Relaxed structures from a DFT study of these cases:
- the reaction C2H5O* → C2H4O + H* at a full inhibitor layer of ethanol (bound by EtOH + OH* → C2H5O* + H2O; 5.7 per nm²) on wurtzite CoO(0001) with 5.7 bridging OH per nm² (a model of cobalt's native oxide)
- the reaction C2H5O* → C2H4 + OH* at a full inhibitor layer of ethanol (bound by EtOH + OH* → C2H5O* + H2O; 5.7 per nm²) on wurtzite CoO(0001) with 5.7 bridging OH per nm² (a model of cobalt's native oxide)

They can include metastable forms and reference structures, such as a clean host or a free molecule. Learned potentials proposed many of the starting structures, and made any amorphous part.

A slab (C16Co48H48O56), relaxed in r2SCAN+rVV10 with the first 40 atoms held:
168
Lattice="12.7368 0 0 -6.3684 11.0304 0 0 0 27.5" pbc="T T F"
H 1.754 0.906 6
H 8.122 0.905 6.001
H 0.161 3.662 6
H 6.529 3.664 6.001
H -1.429 6.42 6.001
H 4.937 6.42 6
H -3.023 9.176 6.001
H 3.343 9.177 6.001
O 1.616 0.841 6.953
O 7.983 0.842 6.953
O 4.662 0.851 7.036
O 11.029 0.853 7.035
O 0.023 3.599 6.952
O 3.07 3.609 7.035
O 6.391 3.6 6.953
O 9.437 3.61 7.036
O -1.568 6.356 6.953
O 1.477 6.366 7.035
O 4.799 6.357 6.953
O 7.845 6.368 7.035
O -3.161 9.113 6.953
O -0.115 9.124 7.035
O 3.206 9.114 6.953
O 6.253 9.125 7.036
Co -0.131 1.685 7.573
Co 6.237 1.686 7.574
Co -1.722 4.443 7.574
Co 4.645 4.444 7.574
Co -3.314 7.199 7.574
Co 3.053 7.201 7.574
Co -4.906 9.958 7.574
Co 1.461 9.959 7.574
Co 3.227 1.888 7.74
Co 9.595 1.89 7.74
Co 1.635 4.645 7.739
Co 8.002 4.647 7.74
Co 0.044 7.403 7.741
Co 6.411 7.405 7.739
Co -1.549 10.16 7.74
Co 4.818 10.162 7.739
O 6.298 1.809 9.515
O -0.088 1.887 9.52
O -1.631 4.573 9.535
O 4.798 4.616 9.498
O 3.102 7.312 9.531
O -3.185 7.361 9.502
O 1.512 10.124 9.543
O -4.865 10.155 9.529
O 3.129 1.796 9.683
O 9.528 1.874 9.692
O 1.598 4.605 9.698
O 7.987 4.631 9.695
O 0.034 7.357 9.722
O 6.367 7.395 9.685
O -1.551 10.078 9.692
O 4.745 10.07 9.675
Co 6.36 3.661 10.121
Co -3.249 9.216 10.094
Co 3.097 9.159 10.148
Co 7.91 0.928 10.187
Co 1.455 0.951 10.231
Co 3.225 3.675 10.237
Co -1.611 6.412 10.194
Co 4.732 6.456 10.152
Co 4.724 0.886 10.305
Co 11.12 0.904 10.284
Co -0.048 3.7 10.264
Co 7.981 6.501 10.313
Co 9.568 3.708 10.417
Co 6.349 9.223 10.401
Co 1.588 6.423 10.465
Co 0.006 9.178 10.464
O -3.294 9.195 12.003
O 6.49 3.499 12.07
O -1.681 6.336 12.105
O 4.748 6.391 12.073
O 3.046 9.092 12.077
O 11.089 0.75 12.209
O 7.968 1.019 12.16
O 1.373 1.054 12.184
O 3.451 3.629 12.155
O 0.072 3.713 12.2
O 4.641 0.81 12.32
O 7.927 6.557 12.273
O 9.509 3.722 12.388
O 6.351 9.211 12.373
Co 6.251 1.676 12.453
O 1.59 6.333 12.47
O 0.01 9.178 12.456
Co 5.01 4.607 12.682
Co -3.155 7.415 12.723
Co -4.776 10.232 12.688
Co 7.9 4.677 12.759
Co 3.212 7.321 12.809
Co 1.622 10.19 12.764
Co -0.228 1.913 12.853
Co 1.78 4.382 12.865
Co 3.015 1.82 12.988
Co 9.592 1.8 13.041
Co 6.252 7.34 13.033
Co 4.591 9.99 12.994
Co -1.51 4.619 13.068
Co -0.167 7.235 13.113
Co -1.799 10.013 13.07
O 6.364 5.362 14.047
O 4.595 8.133 14.133
O -1.935 8.246 14.084
O -3.493 10.926 14.127
O 2.977 10.947 14.15
O 11.15 2.66 14.173
O 2.275 3.067 14.415
O -0.532 5.76 14.418
H 4.291 2.983 14.942
H 3.571 4.582 15.001
H 6.902 0.656 15.051
H 1.42 5.694 15.076
H 6.75 10.27 15.069
C 3.358 3.518 15.208
H 8.041 1.977 15.331
H 0.479 4.246 15.382
C 6.499 5.086 15.429
H 8.661 5.118 15.442
C 0.419 5.337 15.374
H -4.839 8.974 15.405
C -1.957 8.239 15.497
C -3.978 10.967 15.458
C 2.546 11.028 15.496
C 11.041 2.768 15.587
H 6.428 4 15.596
C 4.579 8.234 15.551
H 2.037 0.949 15.673
C 7.758 0.969 15.658
H 2.466 7.85 15.721
H 0.101 8.87 15.654
C -5.123 9.994 15.683
H -1.072 10.191 15.733
H 7.912 6.679 15.795
H -1.804 7.214 15.842
H 4.54 9.292 15.843
H 10.029 2.483 15.902
H -1.57 3.817 15.877
H -2.935 8.569 15.861
H 2.233 10.037 15.851
H 0.331 2.18 15.973
H 5.667 5.547 15.981
C 7.823 5.601 15.959
H 3.477 6.424 15.967
H 5.518 7.833 15.959
C -0.882 9.158 16.042
H 9.748 0.314 16.136
H 11.901 0.852 16.053
C 3.406 7.497 16.158
H -3.162 10.752 16.162
C -0.676 1.905 16.295
H 7.434 1.028 16.701
C 3.117 3.348 16.698
H -5.444 9.992 16.729
C 0.133 5.842 16.779
H 0.195 6.928 16.838
H 3.048 2.295 16.97
H 2.189 3.837 16.994
H 7.925 5.405 17.03
H -0.863 5.537 17.11
H -0.846 9.132 17.135
H 3.361 7.65 17.24
H 3.94 3.794 17.265
H -0.743 2.024 17.381
H 0.862 5.431 17.482

A slab (C14Co48H44O55), relaxed in r2SCAN+rVV10 with the first 40 atoms held:
161
Lattice="12.7368 0 0 -6.3684 11.0304 0 0 0 27.5" pbc="T T F"
H 1.754 0.906 6
H 8.122 0.905 6.001
H 0.161 3.662 6
H 6.529 3.664 6.001
H -1.429 6.42 6.001
H 4.937 6.42 6
H -3.023 9.176 6.001
H 3.343 9.177 6.001
O 1.616 0.841 6.953
O 7.983 0.842 6.953
O 4.662 0.851 7.036
O 11.029 0.853 7.035
O 0.023 3.599 6.952
O 3.07 3.609 7.035
O 6.391 3.6 6.953
O 9.437 3.61 7.036
O -1.568 6.356 6.953
O 1.477 6.366 7.035
O 4.799 6.357 6.953
O 7.845 6.368 7.035
O -3.161 9.113 6.953
O -0.115 9.124 7.035
O 3.206 9.114 6.953
O 6.253 9.125 7.036
Co -0.131 1.685 7.573
Co 6.237 1.686 7.574
Co -1.722 4.443 7.574
Co 4.645 4.444 7.574
Co -3.314 7.199 7.574
Co 3.053 7.201 7.574
Co -4.906 9.958 7.574
Co 1.461 9.959 7.574
Co 3.227 1.888 7.74
Co 9.595 1.89 7.74
Co 1.635 4.645 7.739
Co 8.002 4.647 7.74
Co 0.044 7.403 7.741
Co 6.411 7.405 7.739
Co -1.549 10.16 7.74
Co 4.818 10.162 7.739
O 6.312 1.805 9.529
O -0.107 1.859 9.546
O -1.621 4.576 9.527
O 4.8 4.63 9.491
O 3.095 7.313 9.542
O -3.187 7.389 9.503
O 1.507 10.074 9.512
O -4.837 10.203 9.515
O 3.19 1.78 9.707
O 9.535 1.866 9.691
O 1.585 4.589 9.698
O 7.968 4.646 9.682
O 0.021 7.299 9.709
O 6.367 7.394 9.68
O -1.565 10.148 9.69
O 4.751 10.092 9.692
Co 7.912 0.895 10.127
Co 6.356 3.654 10.13
Co -3.239 9.247 10.103
Co 3.106 9.159 10.132
Co 3.229 3.671 10.209
Co -1.642 6.404 10.208
Co 4.735 6.457 10.156
Co 1.484 0.991 10.254
Co -0.059 3.684 10.279
Co 7.987 6.509 10.315
Co -0.052 9.137 10.342
Co 6.394 9.235 10.334
Co 11.1 0.915 10.368
Co 9.557 3.721 10.368
Co 4.792 0.925 10.469
Co 1.582 6.402 10.473
O -3.253 9.28 12.007
O 8.077 0.749 12.064
O 6.448 3.524 12.056
O 3.442 3.66 12.127
O -1.735 6.353 12.117
O 4.738 6.445 12.082
O 3.057 9.158 12.099
O 1.371 1.152 12.214
O 0.028 3.737 12.217
O 10.978 0.768 12.343
O 9.48 3.791 12.309
O 7.945 6.589 12.269
O 6.467 9.231 12.303
O -0.13 9.03 12.354
O 4.901 0.921 12.455
O 1.594 6.336 12.484
Co 1.415 9.989 12.467
Co 4.994 4.635 12.673
Co -3.161 7.497 12.732
Co -4.721 10.335 12.69
Co 7.855 4.697 12.767
Co 3.205 7.35 12.809
Co 4.716 9.93 12.781
Co 6.643 1.782 12.855
Co -0.285 1.951 12.883
Co 1.763 4.364 12.859
Co 3.139 1.855 12.972
Co 9.4 1.907 13.005
Co 6.283 7.367 13.024
Co -1.581 4.635 13.082
Co -0.205 7.175 13.118
Co -1.788 10.105 13.134
O 6.33 5.441 14.04
H 7.838 2.15 14.058
O 11.009 2.722 14.146
O -1.969 8.328 14.121
O 4.606 8.275 14.086
O -3.451 11.018 14.124
O 2.305 3.091 14.395
O -0.585 5.751 14.437
H 4.322 3.216 14.915
H 3.424 4.719 15.04
H 1.36 5.614 15.103
H -5.957 10.402 15.064
C 3.335 3.63 15.204
H 0.371 4.189 15.382
C 6.479 5.191 15.43
C 0.348 5.284 15.39
H 8.637 5.28 15.436
H -4.818 9.1 15.422
C 2.42 0.058 15.454
C -1.966 8.308 15.535
C 4.532 8.421 15.503
H 2.071 1.078 15.641
C 10.826 2.738 15.556
H 6.448 4.108 15.609
H 2.401 8.134 15.601
H 0.122 8.835 15.687
C -5.098 10.125 15.683
H 9.767 2.551 15.78
H 7.849 6.832 15.752
H 4.505 9.488 15.762
H -0.973 10.219 15.754
H 11.425 0.701 15.885
H -1.677 3.737 15.943
C 7.789 5.756 15.942
H 3.343 6.659 15.875
H -1.845 7.275 15.87
H -2.925 8.669 15.922
H 0.009 1.878 16.004
H 5.633 5.638 15.972
H 5.441 8.008 15.963
C 3.308 7.735 16.067
C -0.844 9.178 16.07
C 11.691 1.701 16.237
H -3.134 10.882 16.162
C 3.124 3.378 16.688
H -5.423 10.142 16.728
C 0.064 5.784 16.797
H 3.245 2.323 16.933
H 0.163 6.867 16.862
H 2.121 3.685 16.984
H 7.898 5.589 17.016
H -0.947 5.511 17.112
H 3.231 7.887 17.147
H -0.809 9.158 17.163
H 11.565 1.727 17.323
H 3.851 3.948 17.274
H 0.77 5.341 17.503

A slab (C16Co48H48O56), relaxed in r2SCAN+rVV10 with the first 40 atoms held:
168
Lattice="12.7368 0 0 -6.3684 11.0304 0 0 0 27.5" pbc="T T F"
H 1.754 0.906 6
H 8.122 0.905 6.001
H 0.161 3.662 6
H 6.529 3.664 6.001
H -1.429 6.42 6.001
H 4.937 6.42 6
H -3.023 9.176 6.001
H 3.343 9.177 6.001
O 1.616 0.841 6.953
O 7.983 0.842 6.953
O 4.662 0.851 7.036
O 11.029 0.853 7.035
O 0.023 3.599 6.952
O 3.07 3.609 7.035
O 6.391 3.6 6.953
O 9.437 3.61 7.036
O -1.568 6.356 6.953
O 1.477 6.366 7.035
O 4.799 6.357 6.953
O 7.845 6.368 7.035
O -3.161 9.113 6.953
O -0.115 9.124 7.035
O 3.206 9.114 6.953
O 6.253 9.125 7.036
Co -0.131 1.685 7.573
Co 6.237 1.686 7.574
Co -1.722 4.443 7.574
Co 4.645 4.444 7.574
Co -3.314 7.199 7.574
Co 3.053 7.201 7.574
Co -4.906 9.958 7.574
Co 1.461 9.959 7.574
Co 3.227 1.888 7.74
Co 9.595 1.89 7.74
Co 1.635 4.645 7.739
Co 8.002 4.647 7.74
Co 0.044 7.403 7.741
Co 6.411 7.405 7.739
Co -1.549 10.16 7.74
Co 4.818 10.162 7.739
O 6.299 1.808 9.517
O -0.094 1.891 9.517
O -1.645 4.579 9.536
O 4.802 4.614 9.497
O 3.1 7.308 9.532
O -3.184 7.365 9.504
O 1.511 10.129 9.545
O -4.869 10.151 9.526
O 3.139 1.8 9.682
O 9.522 1.881 9.693
O 1.602 4.606 9.696
O 7.997 4.626 9.697
O 0.029 7.359 9.724
O 6.371 7.39 9.685
O -1.554 10.084 9.693
O 4.744 10.058 9.672
Co 6.367 3.661 10.12
Co 4.733 6.453 10.15
Co -3.251 9.219 10.095
Co 3.092 9.155 10.148
Co 7.91 0.93 10.2
Co 1.461 0.952 10.202
Co -0.055 3.713 10.244
Co 3.228 3.678 10.239
Co -1.615 6.413 10.208
Co 4.728 0.889 10.317
Co 11.109 0.896 10.261
Co 7.985 6.495 10.313
Co 9.57 3.707 10.447
Co 6.349 9.216 10.403
Co 1.583 6.425 10.465
Co 0.003 9.181 10.462
O -3.306 9.215 12.004
O 6.504 3.504 12.069
O -1.684 6.341 12.12
O 4.746 6.385 12.071
O 3.026 9.079 12.077
O 11.057 0.7 12.183
O 7.971 1.025 12.175
O 1.378 1.056 12.15
O 3.447 3.634 12.158
O 0.061 3.737 12.179
O 4.631 0.827 12.34
O 7.936 6.542 12.274
O 9.543 3.708 12.426
O 6.35 9.196 12.374
Co 6.251 1.685 12.457
O 1.573 6.339 12.471
O -0.003 9.187 12.456
Co -0.248 1.907 12.717
Co 5.014 4.602 12.68
Co -3.159 7.43 12.716
Co -4.792 10.239 12.699
Co 7.924 4.664 12.778
Co 3.204 7.309 12.806
Co 1.615 10.193 12.762
Co 1.768 4.391 12.86
Co 2.994 1.835 12.999
Co 6.257 7.323 13.032
Co 4.583 9.953 12.991
Co 9.618 1.774 13.072
Co -1.492 4.63 13.11
Co -0.175 7.254 13.124
Co -1.812 10.03 13.068
O 6.369 5.35 14.042
O 4.594 8.108 14.13
O -1.96 8.278 14.085
O -3.565 10.965 14.149
O 11.227 2.589 14.152
O 2.961 10.93 14.168
O 2.242 3.105 14.412
O -0.549 5.799 14.446
H 4.261 3.084 14.944
H 6.832 0.612 14.989
H 3.483 4.654 15.021
H 6.603 10.492 15.025
H 1.412 5.652 15.055
C 3.308 3.581 15.214
H 7.949 1.954 15.257
C 6.476 5.138 15.438
C 0.4 5.397 15.412
C 2.268 0.055 15.458
C -1.19 2.245 15.49
H 0.383 4.311 15.517
H 8.628 5.325 15.499
C -2.062 8.307 15.494
C 4.537 8.261 15.542
H -5.079 9.144 15.463
C 2.476 11.024 15.497
C 7.672 0.952 15.604
H 1.964 1.094 15.623
H 11.396 1.165 15.637
H 6.472 4.057 15.648
H 2.419 7.887 15.631
H -0.123 2.436 15.669
H -0.049 9.045 15.722
C -5.307 10.193 15.68
H -1.289 10.305 15.749
H 7.76 6.839 15.78
H -3.075 8.607 15.788
H 4.501 9.328 15.795
H 5.598 5.564 15.943
H -1.89 7.298 15.878
H 2.163 10.033 15.852
C 7.746 5.763 15.981
H 3.41 6.476 16.006
H 5.457 7.864 15.993
C 3.335 7.558 16.134
C -1.058 9.284 16.072
H 9.647 0.329 16.167
H -3.325 10.849 16.201
H -1.917 4.104 16.274
H 9.644 2.789 16.362
C 10.703 3.036 16.468
H 7.325 1.034 16.638
C 3.068 3.385 16.702
H 0.294 7.13 16.713
H -5.661 10.262 16.714
C 0.2 6.046 16.771
H 3.083 2.329 16.971
H 2.099 3.796 16.989
H 7.835 5.611 17.059
H -0.783 5.808 17.184
H 3.235 7.772 17.202
H -1.059 9.265 17.165
H 3.845 3.895 17.28
H 11.001 2.833 17.501
H 0.958 5.684 17.47

A slab (C14Co48H44O56), relaxed in r2SCAN+rVV10 with the first 40 atoms held:
162
Lattice="12.7368 0 0 -6.3684 11.0304 0 0 0 27.5" pbc="T T F"
H 1.754 0.906 6
H 8.122 0.905 6.001
H 0.161 3.662 6
H 6.529 3.664 6.001
H -1.429 6.42 6.001
H 4.937 6.42 6
H -3.023 9.176 6.001
H 3.343 9.177 6.001
O 1.616 0.841 6.953
O 7.983 0.842 6.953
O 4.662 0.851 7.036
O 11.029 0.853 7.035
O 0.023 3.599 6.952
O 3.07 3.609 7.035
O 6.391 3.6 6.953
O 9.437 3.61 7.036
O -1.568 6.356 6.953
O 1.477 6.366 7.035
O 4.799 6.357 6.953
O 7.845 6.368 7.035
O -3.161 9.113 6.953
O -0.115 9.124 7.035
O 3.206 9.114 6.953
O 6.253 9.125 7.036
Co -0.131 1.685 7.573
Co 6.237 1.686 7.574
Co -1.722 4.443 7.574
Co 4.645 4.444 7.574
Co -3.314 7.199 7.574
Co 3.053 7.201 7.574
Co -4.906 9.958 7.574
Co 1.461 9.959 7.574
Co 3.227 1.888 7.74
Co 9.595 1.89 7.74
Co 1.635 4.645 7.739
Co 8.002 4.647 7.74
Co 0.044 7.403 7.741
Co 6.411 7.405 7.739
Co -1.549 10.16 7.74
Co 4.818 10.162 7.739
O 6.338 1.796 9.539
O -0.092 1.883 9.522
O -1.631 4.571 9.545
O 4.8 4.623 9.511
O 3.101 7.293 9.532
O -3.206 7.37 9.504
O 1.508 10.144 9.539
O -4.861 10.184 9.514
O 3.128 1.806 9.686
O 9.485 1.856 9.712
O 1.561 4.574 9.699
O 7.986 4.615 9.7
O 0.039 7.35 9.689
O 6.342 7.337 9.687
O 4.762 10.021 9.658
O -1.63 10.126 9.662
Co 6.352 3.653 10.148
Co 3.08 9.143 10.112
Co -3.278 9.221 10.118
Co 11.108 0.874 10.198
Co 1.457 0.963 10.247
Co 3.216 3.685 10.228
Co -1.61 6.434 10.166
Co 4.701 6.446 10.247
Co 4.733 0.919 10.322
Co 7.902 0.894 10.316
Co -0.066 3.679 10.306
Co 7.975 6.484 10.318
Co -0.06 9.196 10.345
Co 6.393 9.179 10.331
Co 9.568 3.704 10.411
Co 1.577 6.408 10.452
O 3.044 9.138 12.032
O -3.332 9.258 12.023
O 11.071 0.65 12.118
O 6.509 3.453 12.098
O -1.651 6.451 12.069
O 1.353 1.078 12.194
O 3.427 3.667 12.151
O 4.644 6.437 12.182
O 4.645 0.897 12.33
O -0.011 3.638 12.273
O 7.952 6.538 12.283
O 6.481 9.141 12.297
O -0.212 9.249 12.256
O 8.035 0.858 12.379
O 9.557 3.731 12.42
O 1.537 6.282 12.41
Co 6.32 1.609 12.52
Co 5.008 4.615 12.669
Co -3.151 7.477 12.699
Co 4.706 9.839 12.681
Co 7.905 4.665 12.777
Co 1.489 9.956 12.8
Co -4.773 10.282 12.779
Co -0.272 1.833 12.922
Co 9.682 1.805 12.884
Co 1.721 4.397 12.859
Co -1.51 4.735 12.947
Co 2.995 1.893 12.991
Co 6.258 7.318 13.048
Co 3.066 7.364 13.01
Co -1.834 10.096 13.074
Co -0.154 7.334 13.206
O 6.371 5.346 14.034
O -1.952 8.316 14.098
O 4.63 8.316 14.131
O 1.517 8.394 14.117
O 2.886 0.012 14.16
O 11.056 1.907 14.293
O 2.219 3.161 14.421
O -0.694 5.756 14.404
H 3.647 4.61 14.873
H 1.569 8.501 15.069
H 4.142 2.95 15.181
C 3.274 3.634 15.241
H 0.409 0.221 15.251
H 0.378 4.228 15.291
H 9.55 3.858 15.355
C 6.51 5.111 15.426
C 4.367 8.796 15.442
H 3.563 9.547 15.391
C 2.549 0.192 15.53
C 0.103 5.276 15.461
H 1.054 5.838 15.469
H 8.476 5.993 15.535
C -2.216 8.244 15.483
H 8.757 2.285 15.57
H 6.84 4.076 15.592
H -5.289 9.643 15.585
C 10.906 2.211 15.661
H -3.205 8.672 15.69
H 2.588 1.256 15.769
H -2.247 7.192 15.779
H 5.252 9.312 15.832
C -5.21 10.706 15.836
C 9.587 2.915 15.909
H 5.534 5.215 15.914
H 7.157 7.112 15.901
H -1.03 9.997 15.924
H -0.993 2.828 16.003
C 7.504 6.081 16.029
H 3.128 7.108 15.98
H 10.938 1.275 16.238
H -0.192 8.461 16.184
H -3.086 10.714 16.164
C -1.153 8.971 16.284
C 3.964 7.684 16.392
H 4.793 6.997 16.562
C 2.885 3.787 16.704
H 2.165 4.592 16.843
H -1.578 4.986 16.78
C -0.573 5.41 16.818
H -5.454 10.829 16.896
H 9.439 3.13 16.971
H 2.444 2.865 17.087
H 7.644 5.896 17.098
H -0.655 6.451 17.131
H 3.771 4.018 17.302
H -1.413 9.006 17.346
H 3.659 8.093 17.359
H -0.007 4.871 17.584
